At the r²SCAN+rVV10 level, beta-mercury(II) sulfide shows a formation energy per atom of -0.20 eV/atom. Measurements on it find a formation enthalpy of -53.6 kJ/mol, or -0.278 eV/atom (black, cubic).

At the r²SCAN+rVV10 level, Cs2(N3)I in I4/mmm shows a formation energy per atom of -0.77 eV/atom.